DFT results

Task: estimate the PET-MAD-S 1.6 (machine-learned potential) result for TaNbW2 (Pmmm).
Answer: mean atomic volume 17 A^3/atom

Task: estimate the HSE06@PBE result for MgZnSe2 (#156).
Answer: calculated direct band gap 2.643 eV

Q: What does DFT (PBEsol) give for CdMnTe2 (#8) (shear strain of +0.75% between the [100] and [010] directions)?
A: The magnetization M is 0.0 μB/atom.

Task: estimate the SevenNet-0 (machine-learned potential) result for LaRu3Si2 (P6/mmm) (started as P63/mcm).
Answer: energy per atom referenced to the P6/mmm structure -0.01 meV atom⁻¹